Simulation summary

## Cu2ZnSnSe4 (I-42m), W substituting for Cu, 1 in 8
DFT-PBEsol results
energy of substitution: 3.03 eV

## C2Hf4InSb, (11-20)-oriented film, approximately 8 Å thick, indexed in the unit cell of the ordered structure
DFT (LDA) results
DOS within ~0.2 eV of E_F: 0.537 states/eV per atom